binary-encounter-Bethe (BEB) theory on G0W0 levels//ωB97X-D3(BJ) gives gaseous RhH(chd) (name: (1,3-cyclohexadiene)hydridorhodium) (remark: not checked against measurements) an electron-impact TICS at 50 eV of 23.0 Å², an electron-impact TICS at 70 eV of 24.0 Å², an electron-impact TICS at 100 eV of 23.2 Å², an electron-impact TICS at 200 eV of 18.4 Å², an electron-impact TICS at 500 eV of 10.8 Å² and an electron-impact TICS at 1000 eV of 6.54 Å².
binary-encounter-Bethe (BEB) theory on G0W0 levels//ωB97X-D3(BJ) predicts that gaseous Ru(PhEt) (name: (ethylbenzene)ruthenium) (remark: not checked against measurements) has an electron-impact TICS at 50 eV of 29.1 Å², an electron-impact TICS at 70 eV of 30.1 Å², an electron-impact TICS at 100 eV of 28.9 Å², an electron-impact TICS at 200 eV of 22.6 Å², an electron-impact TICS at 500 eV of 13.2 Å² and an electron-impact TICS at 1000 eV of 7.95 Å².